{"formula": "hydroxylated (-111) face of monoclinic-phase HfO₂ bearing 2.3 terminal and 2.3 bridging OH groups per square nanometer", "case": "surface O atom (bonded to 2 Hf, and to S of the adsorbate; accepting an H bond from O; 0.5 Å below the adsorbate-free surface's top heavy atom) beside reacted SF4 (split into F3S (on O) and F (on Hf)), adsorbate coverage of 0.76 per nm²", "xc": "PBEsol ΔSCF on r2SCAN+rVV10 geometries", "remark": "its lab check passed, but had no case like this; other products may be lower", "O 1s BE (vs. E_vac of the adsorbate-free surface, one-point calibration to experiment) [eV]": 536.31, "ΔE_B(O 1s) relative to the substrate line [eV]": 0.96}